Calculated properties

compound, space group, case, method, remark, result
O vacancy close to the interface of a HfO2/SiO2 gate stack on Si0.5Ge0.5(001) biaxially strained to match Si, -, "0.3 Å into the Si0.5Ge0.5 from interface 1, the upper (001) face of Si0.5Ge0.5 against SiO2, total charge 0, reaction: Si-Si + HF → Si-F + H-Si", RPBE, one path at one site in one model; an end point may not be fully relaxed; the path dips below its start; not checked against measurements, ΔEIS vs. neutral site + HF(g) 1.00 eV
defect complex of an oxygen vacancy and an added nitrogen atom near the a-HfO2/a-SiO2 heterointerface (model 2), -, 0.3 Å into the amorphous HfO2 from interface 1, TASK, one site in one model; shallow levels aren't counted; the passivant doesn't stay bonded at the defect; includes a wider rearrangement of the stack; a more oxidized form may be more stable; its depth differs with its charge, thermodynamically stable charge state with EF at the valence band maximum of amorphous HfO2 5 e; stable defect charge for the Fermi level at the bottom of the conduction band of amorphous HfO2 -1 e
SiH3Cl adsorbed on Si-terminated NiSi2(111) precovered with 9.5 Cl per nm², -, 1.15 nm² cell, rev-vdW-DF2, this method missed its lab check on clean surfaces; the surface itself rearranges, "adsorption energy, with more negative values meaning stronger binding -0.25 eV; change in adsorption energy relative to the clean surface (positive = weaker binding) 0.04 eV"
"H atom transfer from adsorbed SiHI3 to the Si-terminated Mo5Si3(110) surface, leaving SiI3*", -, -, rev-vdW-DF2, not checked against measurements, reaction energy with each species adsorbed separately -1.62 eV
monoclinic hafnia, #14, "W_Hf-Va_Hf, net spin 1 μB at charge +1 and 0 μB at charge 0, in a metastable form at charge 0", HSE06 hybrid DFT, one charge is never the lowest (negative U), configuration-coordinate difference ΔQ between the q = +1 and q = 0 equilibrium geometries 3.58 amu^½ Å; largest atomic displacement between the +1 and 0 charge states 0.14 Å
N on Si's site near the interface of pseudomorphic Si0.75Ge0.25 on Si(001), -, "0.3 Å into the Si from interface 1, at a site bonded to 4 Si", HSE06 hybrid DFT, one site in one model; this method missed its lab check, "isotropic 29Si hyperfine splitting constant of the atom bearing the most spin density, in the 0 charge state -248.4 MHz"
InAlP2 (P-4m2) with Mg on 6.25% of the Al sites (6.8×10²⁰ cm⁻³), -, "ordered alloy, periodic array of neutral dopants, at the undoped r2SCAN lattice, no spin-orbit coupling", LAK on r2SCAN geometries, the same calculation in HSE06 missed its lab check, rigid-band optical mass of the undoped host at the same hole density 0.700 m0; bare plasma energy for the same number of holes in the rigid bands of the undoped host 1.16 eV
reactant complex of the gas-phase abstraction Ru(PhEt)(chd) + F → Ru(cyclo[C(CHCH3)CHCHCHCHCH])(chd) + HF, -, "doublet; PhEt: ethylbenzene, chd: 1,3-cyclohexadiene", PBE0-D3(BJ)//ωB97X-D3(BJ), not checked against measurements, enthalpy at 298 K with respect to the infinitely separated reactants -231.6 kJ/mol
diamond cubic silicon, #227, "Pt_Si-O_i, net spin 0 μB at charge 0 and 1 μB at charge -1", HSE06 hybrid DFT, such values missed their lab check, "lattice relaxation energy in charge state 0, starting from the relaxed structure of charge state -1 0.12 eV; Huang–Rhys S of the final charge state 0 after a vertical transition at the geometry of charge state -1 6.0; accepting-mode phonon energy ħΩ for charge state 0, along the 0/-1 configuration coordinate 20 meV; lattice relaxation energy in charge state -1, starting from the relaxed structure of charge state 0 0.12 eV; Huang–Rhys S of the final charge state -1 after a vertical transition at the geometry of charge state 0 5.9; accepting-mode phonon energy ħΩ for charge state -1, along the 0/-1 configuration coordinate 20 meV"
In-Ga-O in the amorphous phase (In:Ga at. ratio 1:1), -, "H atom (neighbours In at 1.82 Å (which has 5 O), In at 2.44 Å (5 O); nearest O at 2.49 and 2.55 Å) at an O vacancy holding one H (charge -1; as H on metal; the missing O was bonded to 3 In and 1 Ga; nearest metals In at 1.6 Å, Ga at 1.7 Å, In at 2.4 Å, In at 2.4 Å and Ga at 3.6 Å)", LAK on r2SCAN geometries, "such values missed their lab check, which had only other elements; a learned potential made the glass; metals trap two of the electrons, and in HSE06 such forms are almost never as stable as charge +1", ²H quadrupole coupling constant C_Q 0.047 MHz; EFG tensor asymmetry 0.18
W2C (ditungsten carbide), #162, "Pt diffusion by exchange with a vacancy, on W's site, paired with a vacancy of W", r2SCAN meta-GGA, -, q_Bader(Pt) at the transition state -0.46 e; transition-state platinum magnetic moment 0 μ_B; saddle-point relaxation volume 1.2 Å^3; d_min(Pt-C) at the TS 2.02 Å
the reaction Ru(cymene)(chd)* + O* → Ru(cymene)* + cyclo[CH(O)CH2CH2CHCHCH]* on Ru(0001) precovered with 7.5 O per nm², -, "1.59 nm² cell, chd: 1,3-cyclohexadiene, cymene: p-cymene", RPBE//rev-vdW-DF2, "includes a transfer of charge that depends on the cell, and is probably overstated; the path may rise further; only an estimate, as no saddle converged", energy barrier measured from the isolated adsorbed reactants 1.75 eV
rutile SnO2, P42/mnm, "N on O's site next to N on O's site, charge 0, spin 1, about C2h symmetry, nucleus: Sn with 6 O at 2.06 to 2.07 Å, 3.79 Å from the atom with the most spin, mean of 4 alike", PBEsol on HSE06 geometries, -, local spin population from Voronoi analysis 0.000 electrons
bilayer of a-ZrO2 on top of a-Al2O3, -, O atom (bonded to 3 Zr at 2.02 to 2.15 Å; 2.8 Å from the defect's centre; 4.3 Å into the amorphous ZrO2 from the interface) at an O vacancy (charge +2; 5.6 Å into the amorphous ZrO2 from the interface) in a stack, r2SCAN ΔSCF on HSE06 geometries, atoms' shifts narrowly missed their lab check; one small model of the interface; includes a wider rearrangement of the stack, ΔBE(O 1s) vs. the interior mean of defect-free amorphous ZrO2 0.13 eV
t-phase Hf0.5Zr0.5O2 (space group P42/nmc) with 9.38 cation% La and 9.38 cation% P, -, "stress-free, one quasi-random Hf13Zr13La3P3O64 cell", GGA-PBEsol, "not checked against measurements; the tetragonal cell is distorted, and is tetragonal only on average", mean optical dielectric constant 5.05
α-cristobalite SiO2(101) surface with 4.9 single silanol groups per nm², -, "band of the antisymmetric Ru-C stretch of CH bonded to two C and Ru (mixed with the skeletal bend at CH bonded to two C and Ru; one mode per cell) at the reacting site before the step O-Ru(C5H5)* + HCOOH → O-Ru(O2CH)* + CpH (earlier: RuCp2 binds at O-H and loses Cp as CpH), 1.6 nm² cell", r2SCAN+rVV10, -, mean bond length ⟨r⟩ of the stretching bonds 2.087 Å; bond-projected interatomic force constant in Cartesian coordinates 9.7 eV/Å²; contribution of the assigned motion to the band 68 %
gaseous RuHCl2, -, name: dichlorohydridoruthenium, binary-encounter-Bethe (BEB) theory on Hartree-Fock orbitals with an ωB97M-V threshold, not checked against measurements, Maxwellian-averaged ionization rate coefficient at an electron temperature of 2 eV 1.8e-16 m³/s; Maxwellian-averaged ionization rate coefficient at an electron temperature of 3 eV 1.8e-15 m³/s
clean (0001) surface of titanium, -, "N atom (in H3N2; bonded to 2 H and N, and to Ti of the surface) of the adsorbed product of the step N2H4 → NHNH2* + H* (N2H4 dissociates at a bond to H), coverage 0.84 per nm²", r2SCAN ΔSCF on r2SCAN+rVV10 geometries, "its lab check passed, but had no case like this; the product may have lower forms", "EB(N 1s) (EF = 0, calibrated to one experimental line) 400.54 eV"
2H-aluminum nitride, -, "Ca_Al-Y_Al, charge +1, spin 1, about Cs symmetry, nucleus: N with 4 Al at 1.85 to 1.90 Å, 2.79 Å from the atom with the most spin, mean of 2 alike", DD-PBE0 on HSE06 geometries, -, ¹⁴N Fermi contact hyperfine constant 1.91 MHz; dipolar hyperfine coupling T of ¹⁴N (A∥ = A_iso + 2T) 1.81 MHz; local spin population from Voronoi analysis 0.063 electrons
O interstitial near the SiO2/GaN(1-100) interface, -, "0.7 Å into the amorphous SiO2 from interface 1, bonded to 2 Ga + 1 Si at charge +2, bonded to 1 Ga + 1 Si at charge -2, Fermi level at the VBM of GaN, against O2 molecules", r2SCAN meta-GGA, one site in one model; includes a wider rearrangement of the stack; the defect moves or rebonds away from this site; not checked against measurements, defect formation energy in charge state +2 -0.86 eV; defect formation energy in charge state +1 -0.44 eV
the reaction Ti(N(CH3)2)4* → Ti(N(CH3)2)3* + N(CH3)2* on Si-terminated C54-TiSi2(111) precovered with 13.2 H per nm², -, 1.82 nm² cell, harmonic transition-state theory on optB88-vdW//rev-vdW-DF2, "the same calculation in rev-vdW-DF2 missed its lab check on clean surfaces' barriers; the surface itself rearranges; the layer rearranges into a lower form than its reference; the layer has a lower arrangement that the search missed; counts from the reactant's rearranged layer; the top may be too high, as its layer is in a higher form than the reactant's; the search may have missed a lower arrangement of the layer; may include a further rebuilding of the surface; may be too fast, as any rise to the separated fragments isn't counted", log10 of the forward rate constant in s⁻¹ at 200 °C -7.8; log10 of the forward rate constant in s⁻¹ at 300 °C -4.7; log10 of the forward rate constant in s⁻¹ at 400 °C -2.5
wurtzite GaN, P63mc, "Li on Ga's site next to S on N's site, charge +1, spin 1, about Cs symmetry, nucleus: Ga with 3 N at 1.91 to 1.93 Å and 1 S at 2.29 Å, 4.87 Å from the atom with the most spin", PBEsol on HSE06 geometries, -, ⁶⁹Ga quadrupolar coupling constant CQ 33.0 MHz; local spin population from Voronoi analysis 0.005 electrons
clean (111) surface of rhodium, -, "surface Rh atom (bonded to 9 Rh, and to N of the adsorbate; 0.1 Å above the adsorbate-free surface's top heavy atom; one of 2 alike) beside the adsorbed product of the step NMe2* → MeN=CH2* + H* (earlier: NMe2 is adsorbed alone), coverage 1.01 per nm²", r2SCAN ΔSCF on r2SCAN+rVV10 geometries, "its lab check passed, but had no case like this; the product may have lower forms", "EB(Rh 3d5/2) (EF = 0, calibrated to one experimental line) 307.21 eV; ΔBE(Rh 3d5/2) vs. the substrate peak -0.01 eV; initial-state term of ΔEB(Rh 3d5/2) relative to the substrate line -0.19 eV; Rh 3d5/2 core-level shift from the substrate line (final-state part only) 0.18 eV"
Br transfer from adsorbed SiBrI2 to the Mo/Si-terminated tetragonal MoSi2(110) surface to give SiI2* and Br*, -, -, RPBE//rev-vdW-DF2, -, activation barrier relative to the adsorbed reactant 0.30 eV